Within r²SCAN with half a core hole, a random O atom in amorphous In-Ga-Zn oxide (In:Ga:Zn = 1:3:6) (defect-free) (remark: such values missed their lab check; a learned potential made the glass) is found to have a scatter (1σ) of the centroid of the O K-edge absorption (over 32 sites) of 0.20 eV, a centroid of the O K-edge absorption (over 528 to 548 eV, with 1 eV broadening, calibrated to ZnO's measured peak, mean over the 4 sites where it's bonded to 2 Ga and 1 Zn) of 539.06 eV, a centroid of the O K-edge absorption (over 528 to 548 eV, with 1 eV broadening, calibrated to ZnO's measured peak, mean over the 3 sites where it's bonded to 1 Ga and 2 Zn) of 539.08 eV, a centroid of the O K-edge absorption (over 528 to 548 eV, with 1 eV broadening, calibrated to ZnO's measured peak, mean over the 5 sites where it's bonded to 1 Ga and 3 Zn) of 539.02 eV, a centroid of the O K-edge absorption (over 528 to 548 eV, with 1 eV broadening, calibrated to ZnO's measured peak, mean over the 6 sites where it's bonded to 1 In, 1 Ga and 2 Zn) of 538.85 eV and a centroid of the O K-edge absorption (over 528 to 548 eV, with 1 eV broadening, calibrated to ZnO's measured peak, mean over the 3 sites where it's bonded to 1 In and 3 Zn) of 539.03 eV.
A random O atom in amorphous 2:1:2 indium-gallium-zinc oxide (non-defective) was studied in r²SCAN with a full core hole (remark: such values missed their lab check; a learned potential made the glass), where its scatter (1σ) of the centroid of the O K-edge absorption (over 32 sites) equals 0.29 eV, its centroid of the O K-edge absorption (over 528 to 548 eV, with 1 eV broadening, calibrated to ZnO's measured peak, mean over the 4 sites where it's bonded to 2 Ga and 1 Zn) equals 538.79 eV, its centroid of the O K-edge absorption (over 528 to 548 eV, with 1 eV broadening, calibrated to ZnO's measured peak, mean over the 3 sites where it's bonded to 1 Ga and 3 Zn) equals 538.63 eV, its centroid of the O K-edge absorption (over 528 to 548 eV, with 1 eV broadening, calibrated to ZnO's measured peak, mean over the 5 sites where it's bonded to 2 In and 2 Zn) equals 538.36 eV, its centroid of the O K-edge absorption (over 528 to 548 eV, with 1 eV broadening, calibrated to ZnO's measured peak, mean over the 4 sites where it's bonded to 3 In and 1 Zn) equals 538.28 eV and its centroid of the O K-edge absorption (over 528 to 548 eV, with 1 eV broadening, calibrated to ZnO's measured peak, mean over the 4 sites where it's bonded to 1 In, 1 Ga and 1 Zn) equals 538.54 eV.
A random O atom in amorphous 4:1:1 indium-gallium-zinc oxide (non-defective) was studied in LAK with a full core hole on r²SCAN geometries (remark: such values missed their lab check; a learned potential made the glass), where its scatter (1σ) of the centroid of the O K-edge absorption (over 32 sites) equals 0.26 eV, its centroid of the O K-edge absorption (over 528 to 548 eV, with 1 eV broadening, calibrated to ZnO's measured peak, mean over the 7 sites where it's bonded to 2 In and 1 Ga) equals 538.38 eV, its centroid of the O K-edge absorption (over 528 to 548 eV, with 1 eV broadening, calibrated to ZnO's measured peak, mean over the 3 sites where it's bonded to 2 In, 1 Ga and 1 Zn) equals 538.10 eV, its centroid of the O K-edge absorption (over 528 to 548 eV, with 1 eV broadening, calibrated to ZnO's measured peak, mean over the 3 sites where it's bonded to 3 In) equals 538.29 eV, its centroid of the O K-edge absorption (over 528 to 548 eV, with 1 eV broadening, calibrated to ZnO's measured peak, mean over the 8 sites where it's bonded to 3 In and 1 Zn) equals 538.25 eV and its centroid of the O K-edge absorption (over 528 to 548 eV, with 1 eV broadening, calibrated to ZnO's measured peak, mean over the 3 sites where it's bonded to 4 In) equals 538.12 eV.